First-principles data

We ran HSE on the Si_C substitutional defect near the SiO₂-on-4H-SiC polar-face interfaces (model 3) (5.8 Å into 4H-SiC from interface 2 (C face, (0001̄), 4H-SiC/SiO₂), site bonded to 4 Si) (remark: one site in one model; one charge is only metastable; this method missed its lab check) and found that its trap energy ET − EV for the +2/+1 transition, with EV of 4H-SiC is -0.24 eV, its +2/+1 charge-transition level with respect to the 4H-SiC CBM, positive below it is 3.38 eV, its Fermi level above the amorphous SiO₂ VBM at which charge states +2 and +1 have equal formation energy is 2.48 eV and its (+2/+1) charge transition level below the CBM of amorphous SiO₂ is 4.99 eV.